Ir(111), with a quarter layer of O in fcc hollows (2×2), surface Ir atom (bonded to 9 Ir, and to 2 C of the adsorbate; 1.0 Å below the adsorbate-free surface's top heavy atom) beside intact adsorbed C2H4, coverage 0.98 per nm² by r2SCAN ΔSCF on r2SCAN+rVV10 geometries → Ir 4f7/2 core-level binding energy relative to EF (calibrated against one experimental peak) 60.51 eV, Ir 4f7/2 chemical shift referenced to the substrate's own Ir 4f7/2 line -0.30 eV, Ir 4f7/2 CLS in the initial-state approximation, relative to the substrate peak -0.52 eV, Ir 4f7/2 final-state shift vs. the substrate line 0.22 eV